Simulation summary

Mg₂CdSeS₂ in Cmc2₁ by DFT-r2SCAN -> high-frequency dielectric constant ε∞ (r2SCAN) 4.46
BaTiTeO₆ in P312 by DFT-r2SCAN -> high-frequency dielectric constant ε∞ (r2SCAN) 3.70
Li₃CuNb₄O₁₂ in P1 by DFT-r2SCAN -> high-frequency dielectric constant ε∞ (r2SCAN) 5.81
AgCuCdSiSe₄ in I-4 by DFT-r2SCAN -> high-frequency dielectric constant ε∞ (r2SCAN) 8.09
beryllia in F-43m by DFT-r2SCAN -> high-frequency dielectric constant ε∞ (r2SCAN) 2.96; vs lab value: BeO (alpha, P63mc): electronic permittivity = 3 (300 K, approximate)
defect chalcopyrite zinc gallium telluride in I-4 by DFT-r2SCAN -> high-frequency dielectric constant ε∞ (r2SCAN) 8.92
BaSrLuBiO₆ in Pc by DFT-r2SCAN -> high-frequency dielectric constant ε∞ (r2SCAN) 4.51
silver tetrathioarsenate in Pmn2₁ by DFT-r2SCAN -> high-frequency dielectric constant ε∞ (r2SCAN) 7.56
indium(II) oxide in I4/mmm by DFT-r2SCAN -> high-frequency dielectric constant ε∞ (r2SCAN) 5.25
Cd₂GeSe₄ in I-42m by DFT-r2SCAN -> high-frequency dielectric constant ε∞ (r2SCAN) 6.25
CuHg2AlS4 in I-42m by DFT-r2SCAN -> high-frequency dielectric constant ε∞ (r2SCAN) 8.16
delta-tripotassium hexafluoroaluminate by DFT-r2SCAN -> high-frequency dielectric constant ε∞ (r2SCAN) 1.92
Ga4SnSb2Te in I-42m by DFT-r2SCAN -> high-frequency dielectric constant ε∞ (r2SCAN) 15.72
calcium lanthanum sulphide in I-42d by DFT-r2SCAN -> high-frequency dielectric constant ε∞ (r2SCAN) 6.70
RbCO in I4/mmm by DFT-r2SCAN -> high-frequency dielectric constant ε∞ (r2SCAN) 2.67
vanadium antimonate in I4₁/amd by DFT-r2SCAN -> high-frequency dielectric constant ε∞ (r2SCAN) 6.97
CaNb2O4 in Pbcm by DFT-r2SCAN -> high-frequency dielectric constant ε∞ (r2SCAN) 7.91
TeSe₄ in Cc by DFT-r2SCAN -> high-frequency dielectric constant ε∞ (r2SCAN) 13.18
Mg2InSbN4 in Pmn21 by DFT-r2SCAN -> high-frequency dielectric constant ε∞ (r2SCAN) 5.46
BeInGaSe₄ in I-4 by DFT-r2SCAN -> high-frequency dielectric constant ε∞ (r2SCAN) 6.68
Ru₂Ge₃ in Pbcn by DFT-r2SCAN -> high-frequency dielectric constant ε∞ (r2SCAN) 23.07
BaZnAsF in P4/nmm by DFT-r2SCAN -> high-frequency dielectric constant ε∞ (r2SCAN) 6.95
Cd₂SnGeP₄ in I-4 by DFT-r2SCAN -> high-frequency dielectric constant ε∞ (r2SCAN) 10.78
Ca₄CdSe₅ in R3m by DFT-r2SCAN -> high-frequency dielectric constant ε∞ (r2SCAN) 4.14
CsHS3 in P21 by DFT-r2SCAN -> high-frequency dielectric constant ε∞ (r2SCAN) 3.56
ordered Mg₀.₈Hg₀.₂Se in R3m by DFT-r2SCAN -> high-frequency dielectric constant ε∞ (r2SCAN) 5.21
BaBi2Ta2O9 in I4/mmm by DFT-r2SCAN -> high-frequency dielectric constant ε∞ (r2SCAN) 5.54
Sr₄OF₆ in P4₂/nmc by DFT-r2SCAN -> high-frequency dielectric constant ε∞ (r2SCAN) 2.30
CuAlSeS in Cc by DFT-r2SCAN -> high-frequency dielectric constant ε∞ (r2SCAN) 6.49
orthorhombic potassium tetrathioantimonate by DFT-r2SCAN -> high-frequency dielectric constant ε∞ (r2SCAN) 3.59
Ag₂HgGeSe₄ in I-4 by DFT-r2SCAN -> high-frequency dielectric constant ε∞ (r2SCAN) 10.84
FeSi2 in Cmce by DFT-r2SCAN -> high-frequency dielectric constant ε∞ (r2SCAN) 21.00; vs lab value: electronic permittivity = 27.6 (298 K)